Calculated properties

- Cr2OSI2 (Pmm2), at 3 GPa: rev-vdW-DF2 highest spin magnetic moment among all atomic sites 2.933 μB
- LiZnPSe4 (I-4, #82): DFT (PBEsol) conduction-band effective mass 0.99 m0
- hcp nickel (P63/mmc, #194): DFT (PBEsol) net magnetic moment μ 0.6 μB/atom; vs experimental value: Ni (fcc, Fm-3m): saturation moment per atom = 0.604 μB
- ordered AlP0.75As0.25 (Amm2, #38), on the lattice of Al4P3Sb: DFT (PBE) nearest-neighbor distance averaged over all atoms 2.448 angstrom, mean distance between the arsenic site and the 4 closest atoms 2.502 angstrom
- AlTaO4 (Cmc21), +0.75% biaxial strain in the (001) plane: DFT (r2SCAN) (remark: doubtful) reciprocal of the direction-averaged inverse hole effective mass 1.272 m0
- ScB7N8 (Cmm2, #35): DFT (LDA) reciprocal of the direction-averaged inverse hole effective mass 2.012 m0
- CoNiGeSi (Pmn21, #31): DFT (LDA) cell volume per atom 12 Å^3/atom
- MoReS4 (P-6m2): SevenNet-l3i5 (machine-learned potential) (remark: doubtful: it includes the strain energy of another functional's geometry) formation energy -0.6 eV/atom
- SnReS4 (P3m1): DFT (LDA) net magnetic moment μ 0.1 μB/atom
- ordered PbSe0.5Te0.5 (P-4m2, #115): PET-OMat-S (machine-learned potential) cell volume per atom 45 Å^3/atom
- SnSiO4 (Cmmm), +2.4% biaxial strain in the (010) plane: GW (G0W0@PBE) theoretical band gap 3.4 eV
- L10 TiGa: SevenNet-0 (machine-learned potential) (remark: without LO-TO splitting) maximum zone-center phonon frequency (no LO-TO splitting) 205 1/cm
- ordered AlAs0.5P0.5 (R3m, #160): MACE-MPA-0+D3(BJ) (machine-learned potential) elastic tensor component C44 34.00 GPa
- skutterudite NiSb3, on the lattice of RhSb3: revPBE DOS within ~0.4 eV of EF 0.532 states/eV per atom
- Y3Sc2Al2N7 (R3m, #160): PET-OMat-S (machine-learned potential) Hill shear modulus 101.3 GPa, Hill Young's modulus EH 255.5 GPa, elastic tensor component C11 323.2 GPa, elastic tensor component C12 124.9 GPa, elastic tensor component C13 79.86 GPa, elastic tensor component C33 388.0 GPa
- SnSSe, sheet, +2.4% uniaxial strain along a shortest lattice vector: HSE06@PBE (remark: doubtful) ionisation energy 6.9 eV